Calculated properties

[a mean-field microkinetic model on optB88-vdW//rev-vdW-DF2 (worse than guessing on published processes)] thermal Mo(PF₃)₆–Si₃H₈ ALD cycle for MoSi₂ on the Mo/Si-terminated (110) face of tetragonal MoSi₂, doses: 10 Pa for 2 s then 100 Pa for 10 s, with 5 s purges (remark: this model missed its lab check; no growth of MoSi2; that may be false, as this functional puts deposition too far uphill): net growth per cycle (GPC) of Mo at 400 °C = 0.00 atoms/nm², net growth per cycle (GPC) of Si at 400 °C = 0.00 atoms/nm²